First-principles data

At the DFT-r2SCAN level, hexagonal Ca5O12P3 [P63/m, no. 176] shows an absorption of a small sphere in water (400 to 700 nm) of 4.1 μm²/μm³ and an absorption of a small sphere in water (700 to 1350 nm) of 0.73 μm²/μm³.
According to DFT-r2SCAN, orthorhombic Cu2NiS4 [Imma, no. 74] has a calculated band gap of 0.00 eV.
At the DFT-r2SCAN level, monoclinic Ag2Au5Pd5 [C2/m, no. 12] shows an interband ε2 (0.5 eV) of 30, an interband ε2 (0.75 eV) of 23, an interband ε2 (1 eV) of 27, an interband ε2 (1.25 eV) of 24, an interband ε2 (1.5 eV) of 20 and an interband ε2 (2 eV) of 15.
According to DFT-r2SCAN, orthorhombic LaSc5Zn6 [Immm, no. 71] has a magnetic moment of 0.07 μB/atom.